Computed values

amorphous Si46N32C26H28 (SiCN:H, [H] = 21 at.%), reaction Si-H + H2 → Si-H + H2 of one molecule with one Si-H bond, for one reaction site picked to give a low-energy transition state, where H bonded to 1 Si is displaced from Si bonded to 1 H, 2 N and 1 C, breaking a 1.47 Å bond | rev-vdW-DF2 on r2SCAN+rVV10 geometries (remark: not checked against measurements; the glass is a bond-switching model; this glass's gap and easiest reactions may be those of defects) | energy of the pre-reaction complex relative to the gas-phase molecule and the bare glass 0.88 eV
vitreous HfSiO4, reaction Hf-O + CH3OH → Hf-OCH3 + H-O of one molecule with one Hf-O bond, attack at Hf in 6-fold O coordination, leaving O attached to 1 Si and 1 Hf with a bond angle of 142°, at one 1.98 Å bond selected for a low-energy TS | r2SCAN+rVV10 (remark: not checked against measurements; a learned potential made the glass; other bonds change too; the search is unsure in glasses with a metal) | energy of the pre-reaction complex relative to the gas-phase molecule and the bare glass -1.00 eV
vitreous GeS2, reaction S-S + HCl → S-Cl + H-S of one molecule with one S-S bond, at one 2.06 Å bond picked for a low transition state, with the attacked S bonded to 1 S and 1 Ge, and the leaving S to 2 S at an angle of 107° to the bond | r2SCAN+rVV10 (remark: not checked against measurements; a learned potential made the glass) | energy of the pre-reaction complex relative to the gas-phase molecule and the bare glass -0.16 eV
amorphous Si2N2O, reaction Si-O + H2S → Si-SH + H-O of one molecule with one Si-O bond, at one 1.61 Å bond picked as typical, with the attacked Si bonded to 1 O and 3 N, and the leaving O to 2 Si at an angle of 163° to the bond | rev-vdW-DF2 on r2SCAN+rVV10 geometries (remark: not checked against measurements; a learned potential made the glass; other bonds change too) | energy of the pre-reaction complex relative to the gas-phase molecule and the bare glass 0.83 eV
a-SiC:H with 42 at.% H (modeled as Si40C44H60), reaction Si-CH3 + CH3OH → Si-OCH3 + CH4 of one molecule with one Si-CH3 bond, one 1.89 Å bond taken as a low-product site, its attacked Si bound to 4 C and its leaving C bound to 3 H and 1 Si at 104°, 109° and 122° to the bond | rev-vdW-DF2 on r2SCAN+rVV10 geometries (remark: not checked against measurements; the glass is a bond-switching model) | energy of the pre-reaction complex relative to the gas-phase molecule and the bare glass -0.15 eV
vitreous Al2SiO5, reaction Si-O + H2 → Si-H + H-O of one molecule with one Si-O bond, single site chosen for a low-energy product: bond length 1.61 Å, Si under attack bound to 4 O, departing O bound to 1 Si and 1 Al with a bond angle of 113° | rev-vdW-DF2 on r2SCAN+rVV10 geometries (remark: not checked against measurements; a learned potential made the glass; other bonds change too; the search is unsure in glasses with a metal) | energy of the pre-reaction complex relative to the gas-phase molecule and the bare glass -0.16 eV
amorphous GeO2, reaction Ge-O + CH3OH → Ge-OCH3 + H-O of one molecule with one Ge-O bond, at one 1.77 Å bond picked for a low transition state, with the attacked Ge bonded to 4 O, and the leaving O to 2 Ge at an angle of 124° to the bond | PBE0-D3(BJ) on r2SCAN+rVV10 geometries (remark: not checked against measurements; a learned potential made the glass; other bonds change too) | energy of the pre-reaction complex relative to the gas-phase molecule and the bare glass -0.87 eV
borophosphosilicate glass (BPSG) with 3 B and 2 P atoms per 14 Si atoms (Si28B6P4O75 cell), reaction P-O + H2S → P-SH + H-O of one molecule with one P-O bond, local environment of one typical 1.56 Å bond: 4 O around the attacked P, 1 P and 1 Si around the departing O, with a 134° bond angle at the latter | r2SCAN+rVV10 (remark: not checked against measurements; the glass is a bond-switching model) | energy of the pre-reaction complex relative to the gas-phase molecule and the bare glass 0.52 eV